Calculated properties

Ir thermal ALD on Ir(100) with IrF6 as the precursor and SiH4 as the co-reactant, doses: 10 Pa for 2 s then 100 Pa for 10 s, with 5 s purges | a mean-field microkinetic model on rev-vdW-DF2 (worse than guessing on published processes) (remark: this model missed its lab check; some by-products' volatility is assumed; no growth of Ir; that may be false, as this functional puts deposition too far uphill) | net growth per cycle (GPC) of Ir at 200 °C: 0.026 atoms/nm²